{"formula": "Bi3In2Sb", "sg": "P-6m2", "xc": "LDA", "remark": "doubtful: the k-mesh, or the interpolation on it, may be too coarse", "volume per atom [Å³/atom]": 28.6}
{"formula": "Sn2In4Ag2Au3Cu", "sg": "Amm2", "xc": "PBEsol", "formation energy [eV per atom]": -0.10}